DFT results

Calculations on Na2CdO2 [P21/c] with r2SCAN meta-GGA yield a field gradient Vzz (Cd) of -15.8 ×10²¹ V/m² and a field gradient's asymmetry (Cd) of 0.76.
With r2SCAN meta-GGA, we obtain for Cd₂OS [#36] a field gradient Vzz (O) of -1.09 ×10²¹ V/m², a field gradient's asymmetry (O) of 0.16, a quadrupole coupling size (O) of 0.678 MHz, a highest NQR line (O) of 0.202 MHz, a field gradient Vzz (S) of 3.14 ×10²¹ V/m² and a field gradient's asymmetry (S) of 0.41.
Calculations on Rh₂NbIn [#139] with r2SCAN meta-GGA yield a field gradient Vzz (Rh) of -3.46 ×10²¹ V/m², a field gradient's asymmetry (Rh) of 0.00, a field gradient Vzz (Nb) of -0.10 ×10²¹ V/m², a field gradient's asymmetry (Nb) of 0.00, a quadrupole coupling size (Nb) of 0.789 MHz and a highest NQR line (Nb) of 0.132 MHz.
With r2SCAN meta-GGA, we obtain for HgZn(SeCN)₄ [#82] a field gradient Vzz (N) of -3.27 ×10²¹ V/m², a field gradient's asymmetry (N) of 0.50, a quadrupole coupling size (N) of 1.62 MHz, a highest NQR line (N) of 1.42 MHz, a field gradient Vzz (Se) of 53.2 ×10²¹ V/m² and a field gradient's asymmetry (Se) of 0.65.